First-principles data

Formula; Symmetry; System; Functional; Remark; Result
cubic ScAl3; Pm-3m, cubic; Cu_Al at the (111) CTB, twin and matrix are mirror images; PBEsol on rescaled r²SCAN geometries (VASP); not checked against measurements; segregation energy (on the site nearest the fault plane, negative if bound) -0.107 eV
cubic C; Fd-3m, cubic; Li interstitial at the (111) ISF, charge state +1; HSE06 on r²SCAN geometries (VASP); not checked against measurements; segregation energy (on the lowest site in the fault, negative if bound) -0.989 eV